Calculated properties

Q: What does r²SCAN+rVV10 give for H-passivated Ge(110) (one H per top Ge atom) in which 8.8 H/nm² have been swapped for Br (1.36 nm² slab cell) (remark: a rebuilt layer, which a real surface needn't reach; from a provisional projection)?
A: The initial-state average ICOHP of the back bonds to Ge left unbroken, for surface Ge that gains 1 added Br neighbors is -5.30 eV and the final-state average ICOHP of the unbroken back bonds to Ge of surface Ge atoms having 1 added Br neighbors is -5.19 eV.

Task: estimate the r²SCAN+rVV10 result for perovskite SrZrO3 with 1 La and 1 Na both substituting for Sr per 8 formula units (unstressed, most stable arrangement identified, Pm space group) (remark: not checked against measurements).
Answer: fraction of O character at the top of the valence band 0.95, Zr contribution to the conduction band minimum 0.83, O contribution to the conduction band minimum 0.08 and Sr contribution to the conduction band minimum 0.08

Task: estimate the binary-encounter-Bethe (BEB) theory on G0W0 levels//ωB97X-D3(BJ) result for gaseous VCl3(SMe) (name: trichloro(methanethiolato)vanadium) (remark: not checked against measurements).
Answer: Maxwell-averaged electron ionisation rate coefficient ⟨σv⟩ at Te = 2 eV 4.4e-16 m³/s, Maxwell-averaged electron ionisation rate coefficient ⟨σv⟩ at Te = 3 eV 4e-15 m³/s, Maxwell-averaged electron ionisation rate coefficient ⟨σv⟩ at Te = 5 eV 2.8e-14 m³/s and Maxwell-averaged electron ionisation rate coefficient ⟨σv⟩ at Te = 10 eV 1.5e-13 m³/s

Q: What does binary-encounter-Bethe (BEB) theory on G0W0 levels//ωB97X-D3(BJ) give for gaseous MoF4 (name: molybdenum tetrafluoride) (remark: not checked against measurements)?
A: The 100 eV total electron ionisation (EI) cross-section is 9.10 Å², the 200 eV total electron ionisation (EI) cross-section is 8.34 Å², the 500 eV total electron ionisation (EI) cross-section is 5.51 Å² and the 1000 eV total electron ionisation (EI) cross-section is 3.51 Å².